Simulation summary

With r2SCAN+rVV10, we obtain for CsNpTe2 [R-3m] an E_f of -1.45 eV atom⁻¹.

With r2SCAN, we obtain for MnFeRu4Ga2 [P4/mmm] a modulus of elasticity in shear of 125 GPa, a Young modulus of 318 GPa, a negative ratio of transverse to axial strain of 0.27, a crystal density of 10.3 g/cm3, an inverse volume compressibility of 231 GPa and a universal anisotropy index A^U of 0.43.

Calculations on HfNi₂ZnAl₄ [I4/mmm] with r2SCAN yield a worst-axis ρ_0λ of 22.5 ×10⁻¹⁶ Ω m².

With r2SCAN+rVV10, we obtain for Ba₂Sr₄Sb₃O₂ [I4/mmm] a Fermi-level DOS including spin-orbit effects of 0.43 per eV per atom.